Calculated properties

Crystal, Symmetry, Case, Functional, Result, expt.
NdCoGa, "Pnma, #62", nonmagnetic calculation, r²SCAN, mass per unit volume 8.13 g/cc; D(EF) 0.634 per eV per atom, -
Pr3Ni4As4, "Immm, #71", -, r²SCAN, mass per unit volume 7.84 g/cc; energy above the convex hull of competing phases 35 meV per atom; D(EF) 0.40 per eV per atom, -
τ-Zr(HPO4)2, -, -, r²SCAN, mass per unit volume 2.71 g/cc; energy above the convex hull of competing phases 2 meV per atom; cohesive energy per atom 5.51 eV atom⁻¹, Zr(HPO4)2 (γ): density = 2.79 g/cm³
ScRhZn, Cmcm, -, r²SCAN, mass per unit volume 7.14 g/cc; energy above the convex hull of competing phases 54 meV per atom; cohesive energy per atom 4.39 eV atom⁻¹; D(EF) 0.56 per eV per atom, -
La3IrSn, Pnma, -, r²SCAN, mass per unit volume 7.79 g/cc; energy above the convex hull of competing phases -15 meV per atom; cohesive energy per atom 5.29 eV atom⁻¹; D(EF) 0.68 per eV per atom, -
Li2SrRh, "Pmmn, #59", -, r²SCAN, mass per unit volume 4.09 g/cc; energy above the convex hull of competing phases 37 meV per atom; cohesive energy per atom 2.70 eV atom⁻¹; D(EF) 0.47 per eV per atom, -
Fe3AlC, R-3m, -, r²SCAN, mass per unit volume 6.19 g/cc; energy above the convex hull of competing phases 119 meV per atom; cohesive energy per atom 5.07 eV atom⁻¹; D(EF) 0.64 per eV per atom, -
AuPS, "Pnma, #62", -, r²SCAN, mass per unit volume 7.13 g/cc; energy above the convex hull of competing phases 121 meV per atom; cohesive energy per atom 3.32 eV atom⁻¹, -